Calculated properties

We ran MACE-MPA-0 (machine-learned potential) on Ag3Al intermetallic (C2/c) and found that its E_form is -0.05 eV atom⁻¹.
We ran DFT-r2SCAN on SrCuAsF (P4/nmm) and found that its E_form is -1.96 eV atom⁻¹.
We ran r2SCAN-L on the hafnium indium nitride Hf6InN (R-3) (remark: doubtful: it includes the strain energy of another functional's geometry) and found that its E_form is -0.52 eV atom⁻¹.
When SnGeSe3 (P21/c) is calculated with r2SCAN-L (remark: doubtful: it includes the strain energy of another functional's geometry), the E_form is -0.35 eV atom⁻¹.
We ran DFT-PBEsol on the yttrium palladium silicide YPd7Si2 (I4/mmm) and found that its E_form is -0.78 eV atom⁻¹.
When γ2-Mn5Al8 (R3m) is calculated with GAM (remark: doubtful: it includes the strain energy of another functional's geometry), the E_form is -0.15 eV atom⁻¹. In experiments on it, the formation enthalpy is -40.8 kcal/mol (298 K).
When La3Ga4 (Immm) is calculated with DFT-PBEsol, the E_form is -0.65 eV atom⁻¹.
When the barium nickel palladium phosphide Ba2NiPd3P8 (P-4m2) is calculated with DFT-r2SCAN, the E_form is -0.75 eV atom⁻¹.
We ran SevenNet-l3i5 (machine-learned potential) on Ru3Co intermetallic (P63/mmc) and found that its E_form is 0.06 eV atom⁻¹.
When La4SSe5 (Immm) is calculated with mBEEF (remark: doubtful: it includes the strain energy of another functional's geometry), the E_form is -2.21 eV atom⁻¹.
When SrHfPd2 intermetallic (P4/mmm) is calculated with MACE-MPA-0 (machine-learned potential), the E_form is -0.64 eV atom⁻¹.
When the lithium lead sulfide Li2Pb2S3 (C2/m) is calculated with DFT-HSE06, the E_form is -0.93 eV atom⁻¹.
We ran r2SCAN+D3(BJ)-ATM on VAgAl2 intermetallic (P4/mmm) and found that its E_form is -0.16 eV atom⁻¹.
We ran DFT-r2SCAN on the hafnium tantalum niobium carbide Hf3TaNb2C6 (C2/m) and found that its E_form is -0.95 eV atom⁻¹.
When the zirconium sulfide Zr2S3 (C2/m) is calculated with BEEF-vdW (remark: doubtful: it includes the strain energy of another functional's geometry), the E_form is -1.68 eV atom⁻¹.
When Zr3TiNb2Sn2Pb (Amm2) is calculated with PET-OMat-S (machine-learned potential), the E_form is -0.22 eV atom⁻¹.
We ran DFT-PBEsol on AgAl3AsPTe2 (I212121) and found that its E_form is -0.36 eV atom⁻¹.
We ran r2SCAN+SOC on LaZnAsN (P63mc) (remark: doubtful: it includes the strain energy of another functional's geometry) and found that its E_form is -0.87 eV atom⁻¹.
We ran DFT-HSE06 on InAlPAs (Cm) and found that its E_form is -0.50 eV atom⁻¹.
We ran DFT-PBEsol on the strontium titanium tin oxide Sr2TiSnO6 (Fm-3m) and found that its E_form is -2.78 eV atom⁻¹.
When Mn3FeCo10 intermetallic (Pm) is calculated with DFT-HSE06 (remark: doubtful: it includes the strain energy of another functional's geometry), the E_form is 0.22 eV atom⁻¹.
When BaAsF (Cmcm) is calculated with vdW-DF (remark: doubtful: it includes the strain energy of another functional's geometry), the E_form is -2.60 eV atom⁻¹.
When TaNb3As2P2 (Cm) is calculated with DFT-PBEsol, the E_form is -0.89 eV atom⁻¹.
We ran DFT-PBEsol on Ca3Ir2Zn3 intermetallic (Cmcm) and found that its E_form is -0.33 eV atom⁻¹.